Calculated properties

Formula & Space group & Case & Method & Remark & Result \\
\hline
HfSHBr & - & In on the Hf site in a sheet, 1 of 9 replaced & HSEsol & doubtful & ionisation energy 6.91 eV \\
ordered Ba0.5Sr0.5Zn & R3m & - & DFT-r2SCAN & - & a-axis lattice constant 4.594 Å; lattice parameter c 24.40 Å \\
tricopper silicide & - & (0001)-cut slab, about 8 Å thick, with silver in place of the outermost copper & DFT-PBEsol & doubtful & average DOS within approximately ±0.2 eV of the Fermi level 0.405 states/eV per atom \\
Sc2ZrIn & I4/mmm & (100) face, 10.9 Å thin film & DFT-PBEsol & - & γ_surf 1.52 J/m2 \\